DFT results

Compound	Symmetry	System	Theory	Remark	Substitutional energy [eV]
potassium ferrite (KFeO2)	I-42d	Pb_Fe center, on 1 of 8 sublattice sites	DFT-PBEsol	-	1.98
NaCl-type scandium monosulfide	-	Mn_Sc center, on 1 of 16 sublattice sites	PET-OMat-S (machine-learned potential)	-	2.65
MgLa2Sn8	Cmmm	Ge_Sn center (site 2 of 3), on 1 of 24 sublattice sites	AM05	doubtful: it includes the strain energy of another functional's geometry	0.26
Cd2GeAs4	Pnma	Mn_Cd center, on 1 of 8 sublattice sites	DFT-PBEsol	-	0.74